DFT results

r2SCAN+rVV10 shifted to the HSE06 gap gives C18H24O2 [P-1] a 589 nm refractive index along an indicatrix axis inclined at 60° to a of 1.57, a RI at 589 nm (26° from the c axis) of 1.91 and a refractive index at 589 nm in a direction 26° from the b axis of 1.97.

r2SCAN+U+rVV10 shifted to the HSE06 gap gives monoclinic Cl2I2K2Mn [C2/m, monoclinic] a 589 nm refractive index along an indicatrix axis inclined at 19° to a of 1.81, a RI at 589 nm (12° from the c axis) of 1.87 and a real part of the refractive index for E ∥ b at 589 nm of 1.88.

r2SCAN+rVV10 shifted to the HSE06 gap gives Sr3SnBr8 [C222] a real part of the refractive index for E ∥ a at 589 nm of 1.85, a real part of the refractive index for E ∥ b at 589 nm of 1.87 and a RI at 589 nm (along c) of 1.89.

r2SCAN+U+rVV10 shifted to the HSE06 gap gives monoclinic Br6MgTiTl [Cc, monoclinic] a refractive index at 589 nm in a direction 3° from the b axis of 2.02, a 589 nm refractive index along an indicatrix axis inclined at 12° to a of 2.02 and a RI at 589 nm (11° from the c axis) of 2.05.